Computed values

Q: What does r²SCAN+rVV10 give for an F atom (bonded to Ta, and to Al of the surface) of intact adsorbed TaF5 on clean (110)-oriented RuAl surface (1.00 nm⁻² coverage)?
A: The d(F–Ta) is 2.13 angstrom, the length of the F-Al bond to the substrate is 1.84 angstrom and the height above the topmost non-hydrogen atom of the adsorbate-free surface is 1.9 angstrom.

Q: What does r²SCAN+rVV10 give for an F atom (bonded to Ta; accepting an H bond from O; one of 5 alike) of intact adsorbed TaF5 on hydroxylated (0001) surface of α-Al2O3 with a bridging OH density of 15.3 nm⁻² (0.73 nm⁻² coverage) (remark: a bond of the surface opens)?
A: The d(F–Ta) is 1.89 angstrom, the H···acceptor distance of the hydrogen bond accepted from O is 1.88 angstrom and the height above the topmost non-hydrogen atom of the adsorbate-free surface is 2.5 angstrom.